{"formula": "dissociation of adsorbed SiCl3I into adsorbed SiCl3 and I on the Si-terminated (111) surface of C54-phase TiSi2 with 8.8 preadsorbed Si atoms per nm²", "case": "slab cell with a surface area of 1.36 nm²", "xc": "optB88-vdW//rev-vdW-DF2", "remark": "the same calculation in rev-vdW-DF2 missed its lab check on clean surfaces' barriers; it binds differently on the clean surface", "difference in gas-referenced transition-state energy between the covered and clean surfaces (covered − clean) [eV]": 0.12}
{"formula": "H-H bond scission in adsorbed H2 to give 2 H* on Rh(111) precovered by 7.9 O nm⁻²", "case": "slab cell with a surface area of 1.01 nm²", "xc": "optB88-vdW//rev-vdW-DF2", "remark": "the same calculation in rev-vdW-DF2 missed its lab check on clean surfaces' barriers; the layer rearranges into a higher form than its reference, and a lower one may exist; the search may have missed a lower arrangement of the layer; getting through the layer probably has a higher barrier; it binds differently on the clean surface", "difference in gas-referenced transition-state energy between the covered and clean surfaces (covered − clean) [eV]": 0.62}
{"formula": "surface step MoO2I2* + Al* → MoO2I* + AlI* on an Mo(321) slab carrying 5.4 preadsorbed Al atoms per nm²", "case": "slab cell with a surface area of 1.11 nm²", "xc": "optB88-vdW//rev-vdW-DF2", "remark": "the same calculation in rev-vdW-DF2 missed its lab check on clean surfaces' barriers", "difference in gas-referenced transition-state energy between the covered and clean surfaces (covered − clean) [eV]": 1.50}
{"formula": "reaction N2H4* → 2 NH2* on Ru(0001) precovered with 0.6 cymene per nm²", "case": "1.59 nm² cell, cymene: p-cymene", "xc": "r2SCAN+rVV10//rev-vdW-DF2", "remark": "the same calculation in rev-vdW-DF2 missed its lab check on clean surfaces' barriers; the clean surface's cell may differ in width", "difference in gas-referenced transition-state energy between the covered and clean surfaces (covered − clean) [eV]": 0.28}
{"formula": "reaction O2* → 2 O* on Ir(111) precovered with 1.2 (MeCp) per nm²", "case": "slab cell with a surface area of 1.61 nm²", "xc": "rev-vdW-DF2", "remark": "this method missed its lab check on clean surfaces' barriers; the clean surface's cell may differ in width", "difference in gas-referenced transition-state energy between the covered and clean surfaces (covered − clean) [eV]": -0.18}
{"formula": "dissociation of SiH3Cl* into SiH3* and Cl* on the Si-terminated (112) surface of tetragonal MoSi2 precovered with 16.9 Si/nm²", "case": "slab cell with a surface area of 1.24 nm²", "xc": "optB88-vdW//rev-vdW-DF2", "remark": "the same calculation in rev-vdW-DF2 missed its lab check on clean surfaces' barriers; the layer has a lower arrangement that the search missed; the surface itself rearranges; counts from the reactant's rearranged layer; it binds differently on the clean surface", "difference in gas-referenced transition-state energy between the covered and clean surfaces (covered − clean) [eV]": 0.23}
{"formula": "reaction Ni(iPr-amd)2* → Ni(CH3CH(CH3)NC(CH2)NCH(CH3)CH3)(iPr-amd)* + H* on Ni/Si-terminated NiSi(111) precovered with 2.6 H per nm²", "case": "1.54 nm² cell, iPr-amd: N,N'-diisopropylacetamidinate", "xc": "optB88-vdW//rev-vdW-DF2", "remark": "the same calculation in rev-vdW-DF2 missed its lab check on clean surfaces' barriers; the layer rearranges into a higher form than its reference, and a lower one may exist; it binds differently on the clean surface", "difference in gas-referenced transition-state energy between the covered and clean surfaces (covered − clean) [eV]": 0.54}
{"formula": "reaction Ni(acac)2* → Ni(CH3C(O)CC(CH3)O)(acac)* + H* on Al/Ni-terminated NiAl(110) precovered with 21.9 Ni per nm²", "case": "1.64 nm² cell, acac: acetylacetonate", "xc": "rev-vdW-DF2", "remark": "this method missed its lab check on clean surfaces' barriers; the surface itself rearranges; the program warned about an electronic state; it binds differently on the clean surface", "difference in gas-referenced transition-state energy between the covered and clean surfaces (covered − clean) [eV]": -1.85}
{"formula": "the reaction H2* → 2 H* on Si-terminated CoSi2(111) precovered with 2.0 Co(Cp) per nm²", "case": "1.49 nm² cell", "xc": "optB88-vdW//rev-vdW-DF2", "remark": "the same calculation in rev-vdW-DF2 missed its lab check on clean surfaces' barriers; the clean surface was searched harder than the layer; the clean surface's cell may differ in width; the clean surface's value is doubtful; it binds differently on the clean surface", "difference in gas-referenced transition-state energy between the covered and clean surfaces (covered − clean) [eV]": 0.40}
{"formula": "reaction Cu(dmap)2* → Cu(CH3N(CH3)CH2C(CH3)O)(dmap)* + H* on Al-terminated θ-CuAl2(001) precovered with 21.9 Cu per nm²", "case": "1.83 nm² cell, dmap: 1-dimethylamino-2-propoxide", "xc": "r2SCAN+rVV10//rev-vdW-DF2", "remark": "the same calculation in rev-vdW-DF2 missed its lab check on clean surfaces' barriers; the layer has a lower arrangement that the search missed; the barrier may be far too high, as the path may not begin at the reactant's lowest pose; the surface itself rearranges; the layer rearranges into a lower form than its reference; the layer is metastable; it binds differently on the clean surface", "difference in gas-referenced transition-state energy between the covered and clean surfaces (covered − clean) [eV]": -0.17}
{"formula": "the reaction Co(cyclo[CCHCHCHCH])* → Co* + cyclo[CCHCHCHCH]* on Co/Si-terminated CoSi(100) precovered with 15.4 Si per nm²", "case": "1.17 nm² cell", "xc": "rev-vdW-DF2", "remark": "this method missed its lab check on clean surfaces' barriers; the barrier may be too high, as the path starts above the reactants' lowest state; the saddle has no imaginary mode on a rigid slab; the clean surface's value is doubtful", "difference in gas-referenced transition-state energy between the covered and clean surfaces (covered − clean) [eV]": -0.93}